Pt3Pd3Nb2 in Pmmn, (2,2) superlattice by BEEF-vdW (remark: doubtful: it includes the strain energy of another functional's geometry) -> formation enthalpy -0.51 eV per atom